## MnAu6Ag2 in C2/m
PBEsol results
mean interatomic distance between silver and its 12 nearest neighbouring atoms: 2.877 angstrom

## ordered AgPtAl0.5Ga0.5 in Pm, monoclinic
r²SCAN results
mean interatomic distance between silver and its 12 nearest neighbouring atoms: 2.878 angstrom
mean interatomic distance between platinum and its 12 nearest neighbouring atoms: 2.816 angstrom

## CuAgAl12 in C2/m
PBEsol results
mean interatomic distance between silver and its 12 nearest neighbouring atoms: 2.774 angstrom
mean interatomic distance between copper and its 12 nearest neighbouring atoms: 2.752 angstrom

## SnAgTlFCl5 in Imm2, orthorhombic
PBEsol results
mean interatomic distance between silver and its 12 nearest neighbouring atoms: 3.491 angstrom

## Al8Ni2Pt3AgIr2 in Amm2, orthorhombic
r²SCAN results
mean interatomic distance between silver and its 12 nearest neighbouring atoms: 2.740 angstrom

## Al4Ag3Cu2 in Fmm2, orthorhombic
r²SCAN results
mean interatomic distance between silver and its 12 nearest neighbouring atoms: 2.778 angstrom

## Ag3Cu2Rh4 in Immm, orthorhombic
r²SCAN results
mean interatomic distance between silver and its 12 nearest neighbouring atoms: 2.750 angstrom

## Ag3RhPt5 in Fmm2
r²SCAN results
mean interatomic distance between silver and its 12 nearest neighbouring atoms: 2.821 angstrom